| compound | space group | case | theory | remark | result | lab value |
|---|---|---|---|---|---|---|
| Co3Ag3Sn2 | R3m | no spin | LDA | - | D(E) averaged from about 0.2 eV below to about 0.2 eV above E<sub>F</sub> 1.290 states/eV per atom | - |
| PTO | R3m | - | HSE06 | - | theoretical E<sub>g</sub> (direct) 3.765 eV | - |
| HfZrN (hafnium zirconium nitride) | Cmmm | - | LDA | - | D(E) averaged from about 0.2 eV below to about 0.2 eV above E<sub>F</sub> 0.470 states/eV per atom | - |
| SnGeSe2 | Pmn21 | - | HSE06@PBE | - | theoretical E<sub>g</sub> (direct) 1.260 eV | - |
| WMo3Se3Te5 | Pm | - | PBE+D3(BJ) | - | average volume per atom 22.7 Å^3/atom | - |
| ordered SrHf<sub>0.5</sub>Ti<sub>0.5</sub>O<sub>3</sub> | Amm2 | input geometry with Cm symmetry | LDA | doubtful: it includes the strain energy of another functional's geometry | ΔE (vs. Amm2 phase) -0.01 meV atom⁻¹ | - |
| SnSiC2 | P3m1 | -1% uniaxial strain along [0001] | PET-MAD-S 1.6+D3(BJ) (machine-learned potential) | - | E<sub>strain</sub> 1.652 meV atom⁻¹; uniaxial stress σ (positive in tension) -4.140 GPa | - |
| Cd2Zn6SeS5Te2 | Cmm2 | +2% biaxial strain in the (001) plane, other dimensions held | PET-OMAD-S (machine-learned potential) | - | E<sub>strain</sub> 7.478 meV atom⁻¹; direction-averaged in-plane stress σ<sub>ip</sub> (positive for tension) 2.492 GPa | - |
| ordered Hf<sub>0.5</sub>Ti<sub>0.5</sub>S<sub>2</sub> | P-4m2 | 16 GPa | PBE | - | ΔV/V -12.29 % | - |
| CsGa<sub>7</sub> intermetallic | R-3m | uniaxial ε_[0001] = +2%, ε<sub>⊥</sub> = 0 | LDA | - | D(E) averaged from about 0.4 eV below to about 0.4 eV above E<sub>F</sub> 0.205 states/eV per atom; E<sub>strain</sub> 2.486 meV atom⁻¹; uniaxial stress σ (positive in tension) 1.759 GPa | - |
| YGa<sub>3</sub> intermetallic | Pm-3m | - | PBEsol | doubtful | average electron speed at the Fermi level 6.530 10⁵ m/s | - |
| body-centered cubic lithium metal | - | - | PBEsol | - | bulk modulus K 14 GPa | bulk modulus 12 GPa (298 K) |
| Be<sub>4</sub>TeO<sub>7</sub> | F-43m | biaxial ε<sub>∥</sub> = -1.5%, (111) plane | PBEsol | - | orientationally averaged effective hole mass (harmonic average) 1.433 mₑ; E<sub>strain</sub> 5.986 meV atom⁻¹; direction-averaged in-plane stress σ<sub>ip</sub> (positive for tension) -6.774 GPa | - |
| ordered Hf<sub>0.5</sub>Zr<sub>0.5</sub>N | Pmmn | biaxial ε<sub>∥</sub> = +1%, (001) plane | PBE | doubtful | D(E) averaged from about 0.2 eV below to about 0.2 eV above E<sub>F</sub> 0.281 states/eV per atom | - |
| ordered Cs<sub>0.75</sub>Rb<sub>1.25</sub>O | R3m | - | PBEsol | - | theoretical E<sub>g</sub> (direct) 0.572 eV | - |
| YScSi2O7 | C2 | +3.6% biaxial strain in the (001) plane, other dimensions held | PBEsol | - | orientationally averaged effective hole mass (harmonic average) 2.207 mₑ; E<sub>strain</sub> 32.02 meV atom⁻¹; direction-averaged in-plane stress σ<sub>ip</sub> (positive for tension) 10.97 GPa | - |